First-principles data

CoAg₂Al₂ (space group #160), (112̄0) slab, 8.4 Å film
functional: MACE-MPA-0 (machine-learned potential)
specific surface energy: 0.91 J m⁻²

Ti₅VGa₆ (space group #71), (001) slab, 17.5 Å film
functional: HSE
remark: doubtful: it includes the strain energy of another functional's geometry
specific surface energy: 1.60 J m⁻²

HfGeSe (space group #129), (100) slab, 14.7 Å film
functional: GGA-PBEsol
specific surface energy: 1.38 J m⁻²

TaW₆ (space group #139), (100) slab, 7.9 Å film
functional: EAM (force field)
specific surface energy: 2.88 J m⁻²

MnAlSi (space group #62), (010) slab, 4.5 Å film
functional: GGA-PBEsol
remark: doubtful
specific surface energy: 2.59 J m⁻²

MgYAl (space group P63/mmc), (10-10) surface, 17.4 Å film
functional: r²SCAN+SOC
remark: doubtful: it includes the strain energy of another functional's geometry
specific surface energy: 1.49 J m⁻²

K₂HgSeTe (space group #11), (010) slab, 9.1 Å film
functional: DFT-LDA
remark: doubtful: it includes the strain energy of another functional's geometry
specific surface energy: 0.34 J m⁻²

Pb₆S₅Te (space group #10), (110) slab, 7.3 Å film
functional: MACE-MPA-0 (machine-learned potential)
specific surface energy: 0.25 J m⁻²

Fe₂Co₃Ge (space group #164), (101̄0) slab, 10.3 Å film
functional: HSE
remark: doubtful: it includes the strain energy of another functional's geometry
specific surface energy: 2.71 J m⁻²

La₂CuSn₆ (space group #38), (010) slab, 8.9 Å film
functional: HSE
remark: doubtful: it includes the strain energy of another functional's geometry
specific surface energy: 0.78 J m⁻²

LaNiGe (space group P4/nmm), (100) surface, 8.4 Å film
functional: r²SCAN
specific surface energy: 1.05 J m⁻²

V₆Fe₇ (space group #166), (101̄1) slab, 3.9 Å film
functional: r²SCAN
remark: doubtful
specific surface energy: 2.47 J m⁻²

Y₂RhSn (space group #11), (100) slab, 5.8 Å film
functional: MACE-MPA-0 (machine-learned potential)
specific surface energy: 0.85 J m⁻²

Sc₆AgTe₂ (space group #189), (101̄0) slab, 20.2 Å film
functional: PET-OMat-S (machine-learned potential)
specific surface energy: 0.79 J m⁻²

K4InBr5 (space group I4/m), (001) surface, 13.1 Å film
functional: HSE
specific surface energy: 0.09 J m⁻²

TaH2 (space group Fm-3m), (111) surface, 20.8 Å film
functional: r²SCAN
specific surface energy: 1.04 J m⁻²

AuCuSi (space group #216), (110) slab, 10.1 Å film
functional: HSE
remark: doubtful: it includes the strain energy of another functional's geometry
specific surface energy: 0.90 J m⁻²

Mo₃CoNi₂Si₃ (space group #44), (100) slab, 3.7 Å film
functional: GGA-PBEsol
specific surface energy: 1.94 J m⁻²

CuGaAl (space group #129), (100) slab, 10.2 Å film
functional: PET-OMat-S (machine-learned potential)
specific surface energy: 1.05 J m⁻²

BaMnP₂S₈ (space group #147), (101̄0) slab, 10.0 Å film
functional: r²SCAN
specific surface energy: 0.43 J m⁻²

K2TlPO4 (space group Imm2), (100) surface, 8.5 Å film
functional: HSE
specific surface energy: 0.43 J m⁻²

Al₂GeS (space group #122), (110) slab, 9.9 Å film
functional: HSE
remark: doubtful: it includes the strain energy of another functional's geometry
specific surface energy: 0.71 J m⁻²

Sc₆ZnBi₂ (space group #189), (101̄0) slab, 20.2 Å film
functional: SevenNet-l3i5 (machine-learned potential)
specific surface energy: 0.65 J m⁻²

CuCdGaS₃ (space group #8), (010) slab, 3.8 Å film
functional: DFT-LDA
remark: doubtful: it includes the strain energy of another functional's geometry
specific surface energy: 0.47 J m⁻²

pyrite-type SiN₂, (110) slab, 4.7 Å film
functional: non-SCC DFTB (tight binding)
specific surface energy: 0.25 J m⁻²

rock salt ScSe (space group #225), (110) slab, 15.3 Å film
functional: HSE
remark: doubtful: it includes the strain energy of another functional's geometry
specific surface energy: 0.81 J m⁻²

Au₃Cu (space group #194), (0001) slab, 11.7 Å film
functional: HSE
remark: doubtful: it includes the strain energy of another functional's geometry
specific surface energy: 0.84 J m⁻²

Ga₃NP₂ (space group #119), (100) slab, 5.5 Å film
functional: PBEsol+D3
remark: doubtful: it includes the strain energy of another functional's geometry
specific surface energy: 1.22 J m⁻²

LaRh₂P₂ (space group #139), (100) slab, 6.2 Å film
functional: GGA-PBEsol
specific surface energy: 1.64 J m⁻²

Ba₂NiGe (space group #160), (112̄0) slab, 8.5 Å film
functional: WC
remark: doubtful: it includes the strain energy of another functional's geometry
specific surface energy: 0.75 J m⁻²

Rb₂RhF₆ (space group #164), (112̄0) slab, 5.9 Å film
functional: HSE
remark: doubtful: it includes the strain energy of another functional's geometry
specific surface energy: 0.29 J m⁻²

Cs₂HfCl₄Br₂ (space group #12), (110) slab, 12.7 Å film
functional: HSE
specific surface energy: 0.09 J m⁻²